{"compound": "AlGaScInO6", "space_group": "R3", "method": "GGA-PBEsol", "remark": "doubtful", "reciprocal of the direction-averaged inverse hole effective mass [m_0]": 1.887}
{"compound": "MoO2Br2", "space_group": "Cc", "method": "rev-vdW-DF2", "remark": "doubtful", "reciprocal of the direction-averaged inverse hole effective mass [m_0]": 1.404}